DFT (LDA) run on Pb3Se2S (Cmcm) finished: atomic volume = 27.6 Å3/atom
DFT-PBEsol run on monoclinic Zn₄Pd₂Ba₃ (C2/m), (001) surface, 8.8-Å-thick slab (remark: doubtful) finished: electronic DOS in a window of about ±0.2 eV centered on the Fermi energy = 0.726 states/eV per atom
DFT (LDA) run on hexagonal AlCrTaC (P6̄m2) (remark: doubtful: it includes the strain energy of another functional's geometry) finished: E_f = -0.33 eV atom⁻¹
r2SCAN+D3(BJ) run on TiSnSe2Te2 (P2/m), sheet, 1 layer (remark: doubtful: the k-mesh, or the interpolation on it, may be too coarse) finished: electronic DOS in a window of about ±0.2 eV centered on the Fermi energy = 0.253 states/eV per atom
DFT-PBEsol run on monoclinic Zr₃ScY₂N₆ (C2/m), (010) surface, 14.7-Å-thick slab finished: electron work function = 2.49 eV
DFT-HSE06 run on tetragonal Ba₄SbTe₂Cl (I4/mmm) finished: E_f = -1.93 eV atom⁻¹
DFT-HSE06 run on orthorhombic Zn₂AuLaSi (Imm2), (100) surface, 12.7-Å-thick slab (remark: doubtful: it includes the strain energy of another functional's geometry) finished: γ_surf = 1.23 J/m2
DFT-r2SCAN run on karrooite (Ti₂MgO₅) (Cmcm), iridium substitutional on magnesium, 1-in-6 replacement finished: theoretical max. energy gap near EF = 1.614 eV, theoretical HOMO-LUMO gap = 0.000 eV [experiment: undoped Ti2MgO5 (Cmcm): band gap = 3.6 eV (298 K)]
DFT-PBEsol run on rhombohedral Cd₂SrCa (R3m) finished: theoretical band gap Eg = 0.00 eV
DFT-HSE06 run on orthorhombic VTiNb₂S₂O₆ (Amm2) (remark: doubtful: it includes the strain energy of another functional's geometry) finished: E_f = -2.27 eV atom⁻¹
DFT-r2SCAN run on cubic Ga₁₂Mg (Im3̄), (001) surface, 3.9-Å-thick slab (remark: doubtful) finished: electronic DOS in a window of about ±0.2 eV centered on the Fermi energy = 0.418 states/eV per atom
r2SCAN+rVV10 run on trigonal Pd₂MnO₆ (P3̄1m) finished: E_f = -0.97 eV atom⁻¹
PET-OMat-S (machine-learned potential) run on monoclinic La₆SbBi₅ (C2/m) finished: B0 = 47 GPa
HSE03 run on trigonal InNiY (P31m) finished: electronic DOS in a window of about ±0.4 eV centered on the Fermi energy = 0.567 states/eV per atom
DFT-r2SCAN run on rock-salt InTe, tungsten substitutional on indium, 1-in-16 replacement finished: substitution energy = 2.35 eV
r2SCAN+rVV10 run on trigonal WSn₃Se₈ (P3̄m1) finished: electronic DOS in a window of about ±0.4 eV centered on the Fermi energy = 0.415 states/eV per atom
vdW-DF run on SrInBF6 (P1), sheet, 2 layers (remark: doubtful) finished: valence band maximum below the vacuum level = 7.32 eV
DFT (LDA) run on Bi3PS3 (P21/m), (010) surface, 10.2 Å film finished: electron affinity (EA) = 4.61 eV
DFT-PBEsol run on V4Pt5Au (P4/mmm), (101) surface, 10.7 Å film finished: electron work function = 4.60 eV
DFT-r2SCAN run on Pt₅Co, film, in (110) orientation,, ~8 Å thick ({100} of the parent cubic lattice), outermost Co replaced by Ir finished: electronic DOS in a window of about ±0.2 eV centered on the Fermi energy = 1.217 states/eV per atom, electron spin polarization in an energy window around EF = -1.13 %, largest atomic spin magnetic moment = 2.267 μB
WC run on delta-MoN (P6₃mc), chromium substitutional on molybdenum (site 1 of 2), 1-in-16 replacement (remark: doubtful: it includes the strain energy of another functional's geometry) finished: substitution energy = 0.12 eV
DFT-r2SCAN run on rhombohedral IrFe₃Sc₂ (R3̄m), manganese substitutional on iron, 1-in-12 replacement finished: electronic DOS in a window of about ±0.4 eV centered on the Fermi energy = 0.550 states/eV per atom, electron spin polarization in an energy window around EF = -17.00 %, total spin magnetic moment of the cell = 26.52 μB, largest atomic spin magnetic moment = 3.255 μB
DFT (LDA) run on tetragonal Ni₃YSi₃ (I4/mmm), neutral nickel vacancy (5-fold site), supercell of 28 atoms finished: electronic DOS in a window of about ±0.4 eV centered on the Fermi energy = 0.429 states/eV per atom
r2SCAN+D3(BJ) run on monoclinic VMg₂I₆ (C2/m) finished: average layer spacing d_avg = 6.871 Å
DD-RSH-CAM run on GaAl3Sb4 (Cc), Ti substituting for Al (site 1 of 3), 1 in 12 (remark: doubtful) finished: theoretical max. energy gap near EF = 1.358 eV, theoretical HOMO-LUMO gap = 1.358 eV
MACE-MPA-0 (machine-learned potential) run on orthorhombic Mo₁₀WTi₃Ta₂ (Pmmm) finished: isotropic aggregate VS = 2.769 km/s, ΘD (elastic) = 366.9 K
DFT-HSE06 run on tetragonal SnGe₂As₄ (P4̄2m), indium substitutional on germanium, 1-in-8 replacement (remark: doubtful: it includes the strain energy of another functional's geometry) finished: substitution energy = 0.23 eV
DFT-PBEsol run on triclinic In₄Ag₅ (P1̄), (010) surface, 9.1-Å-thick slab finished: electron work function = 4.26 eV
DFT-r2SCAN run on orthorhombic GaY₃Si₃ (Imm2), (100) surface, 9.7-Å-thick slab finished: mean nearest-neighbor separation = 2.659 Å, extent of the slab's atomic coordinates along the surface normal = 8.380 Å, separation of the closest pair of atoms = 2.336 Å
DFT-PBEsol run on TaN (P-62m) finished: electronic DOS in a window of about ±0.4 eV centered on the Fermi energy = 0.113 states/eV per atom
DFT-HSE06 run on ScAl2Si (I-4m2), (100) surface, 3.9 Å film finished: electronic DOS in a window of about ±0.2 eV centered on the Fermi energy = 0.591 states/eV per atom
DFT-PBEsol run on SrLa2Cu6, (10-10) film, about 13 Å thick ({11-20} on the underlying hexagonal axes), with Li for the outermost Cu finished: mean nearest-neighbor separation = 2.704 Å, height difference Δz between the highest and lowest atoms = 12.51 Å, shortest interatomic distance between a substituted site and the remainder of the film = 3.269 Å